Task: estimate the WC result for Co4HfZrSi3Ge in Amm2.
Answer: formation energy -0.73 eV/atom

Q: What does LDA give for MnNiCl2I2 in #8?
A: The formation energy is -0.68 eV/atom.

Task: estimate the PBE result for Ni3Sn2Sb2 in #12.
Answer: formation energy -0.19 eV/atom

Q: What does PET-OMAD-S (machine-learned potential) give for Cs4SnTeS3 in #160?
A: The formation energy is -0.96 eV/atom.